When SnSiO4 (P21) is calculated with RPBE+D3 (remark: doubtful), the direction-averaged hole mass m$_{h}$ (harmonic mean) is 5.291 mₑ. When an atomically thin sheet of ordered W$_{0.5}$Mo$_{0.5}$Se$_{2}$ is calculated with GFN1-xTB (tight binding), the direction-averaged hole mass m$_{h}$ (harmonic mean) is 0.958 mₑ. When rhombohedral GeSi$_{2}$N$_{4}$ (R3m) (at p = 16 GPa) is calculated with PBEsol, the direction-averaged hole mass m$_{h}$ (harmonic mean) is 0.827 mₑ. When orthorhombic Ba$_{2}$BiNbO$_{6}$ (Amm2) is calculated with r2SCAN, the direction-averaged hole mass m$_{h}$ (harmonic mean) is 0.278 mₑ.